Computed values

Formula, Space group, Case, Method, Remark, Result, measured
ZnIn2SnP4, #121, -, perturbation theory (r2SCAN), -, electronic dielectric constant supplied to AMSET 10.1, -
Cd2SnSiAs4, #82, (101) face, r2SCAN+rVV10, may be polar, specific surface energy 0.84 J/m², -
Sn2P2S6, #148, -, r2SCAN+rVV10, -, magnetic moment 0.00 μ_B/atom, -
In2Sb4Se9, #165, -, HSE06+D3, -, magnetic moment 0.00 μ_B/atom, -
SmThN2, #166, -, r2SCAN+rVV10, -, density 10.21 g/cm³; formation energy with respect to competing phases 5 meV/atom; DOS(E_F) 0.28 per eV per atom, -
VAs, #63, -, "r2SCAN, with independent particles", -, "k (film, λ = 365 nm) 2.13; real part of the film's complex refractive index at 365 nm 3.00", -
Lu2UO6, #71, -, perturbation theory (r2SCAN), -, electronic dielectric constant supplied to AMSET 5.8, -
Y2Zn15Ga2, #166, -, "r2SCAN, harmonic", -, "minimum optical phonon frequency at q = 0 (r2SCAN, imaginary given as negative) 69 cm-1; r2SCAN wavenumber of the highest optical mode at Γ excluding the non-analytical term 253 cm-1; softest cell-doubling zone-boundary phonon in r2SCAN (imaginary frequencies given as negative) 53 cm-1; r2SCAN most negative phonon frequency (0 if no imaginary modes) 0 cm-1; maximum phonon frequency (r2SCAN) 268 cm-1; mean vibrational frequency from the r²SCAN functional 139 cm-1", -
KCa2LaF8, #139, (111) face, DFT-r2SCAN, -, specific surface energy 0.51 J/m², -
Pb2TeS, #166, "temperature: 600, bands: hse06, doping: 20", r2SCAN's bands fitted to HSE06's (with spin-orbit coupling), -, "bandgap of the input band structure (HSE06 with spin-orbit coupling, negative if the bands overlap) 0.32 eV", -
BaAg2SiSe4, #23, -, DFT-HSE06, -, calculated band gap 1.30 eV, "BaAg2SiSe4 (tetragonal, I-42m): band gap = 1.83 eV"
Y6FeBi2, #189, (0001) face, DFT-r2SCAN, -, specific surface energy 1.10 J/m², -
Nb4NiGe, #124, "(112) face, spin polarisation off", DFT-r2SCAN, -, specific surface energy 2.32 J/m², -
Ba3Lu2MoO9, #164, -, "r2SCAN, of the electrons alone, at long wavelengths", -, optical anisotropy Δn 0.008; real part of the refractive index 2.174, -
La3NTe3, Pnma, (100) surface, DFT-r2SCAN, -, specific surface energy 0.24 J/m², -
MoSeS, #164, -, "a model fitted to full electron-phonon transport (PBEsol, on bands fitted to HSE06's)", -, "optimized power factor S²σ for electron doping (directional mean, model calibrated on full matrix elements) 48 μW/(cm K²)", -
AgReO4, I41/a, -, DFT-r2SCAN, -, ε_∞ 4.28; min. optical phonon freq. (Γ point) 65 cm-1; highest zone-centre phonon wavenumber with the longitudinal-optical (LO) correction 958 cm-1; wavenumber of the lowest infrared-active vibration 80 cm-1; static birefringence Δn(0) 0.2, -
wurtzite-derived MgGeN2, -, -, DFT-PBEsol, -, "maximum longitudinal piezoelectric stress coefficient 1.29 C m⁻²; d_33,max 6.9 pC/N; g_33,max 67.9 mV m/N; highest piezoelectric charge constant in shear 9.4 pC/N; piezoelectric d coefficient for hydrostatic loading 0.7 pC/N; maximum electromechanical coupling coefficient k_t² 6.5 %", -
LiHfPd, P4/nmm, -, "the Boltzmann equation for a metal (r2SCAN, scaled by Ziman's formula, with PBEsol's spin-orbit correction)", -, phonon contribution to the resistivity at 77 K from Ziman's formula with the r2SCAN functional and any spin-orbit coupling (SOC) correction 3.40 uOhm cm, -
CaNbO3, Pnma, (121) surface, DFT-r2SCAN, -, work function Φ 2.97 eV, -
La2Te, #166, "wavelength: 633, thickness: 10", DFT-PBEsol, -, lowest plasma energy E_p over electric-field directions 1.94 eV; ratio of the second-largest to the largest principal plasma energy 1; spectral reflectance at 633 nm 41 %; −ε′/ε″ (633 nm) 0.19; perceptual lightness L* 64; CIELAB a* 10, -
Hf4CO, #166, -, r2SCAN+rVV10, -, magnetic moment 0.00 μ_B/atom, -
YCuIn2, #63, -, r2SCAN+rVV10, -, mean atomic volume 21.1 Å³ per atom, -
Ti6SiN4, #63, -, DFT-r2SCAN, -, bulk modulus K 222 GPa, -